Simulation summary

Task: estimate the HSE06 result for a (112̄0) slab of BaYPd₂Ga₂ (P3̄m1, trigonal) (4.5 Å film).
Answer: density of states within about 0.2 eV of the Fermi energy 0.711 states/eV per atom

Task: estimate the TM result for a (112̄0) slab of SrNiCu₂ (R3̄m, rhombohedral) (4.1 Å film).
Answer: density of states within about 0.2 eV of the Fermi energy 0.615 states/eV per atom

Task: estimate the PBEsol result for a (110) slab of ScAuCuGa (F4̄3m, cubic) (11.2 Å film).
Answer: density of states within about 0.2 eV of the Fermi energy 0.476 states/eV per atom

Task: estimate the PBEsol+SOC result for Ni₅Cu (P4/mmm, tetragonal).
Answer: density of states within about 0.2 eV of the Fermi energy 1.481 states/eV per atom, maximum local spin moment 0.649 μB and maximum absolute local orbital moment 0.046 μB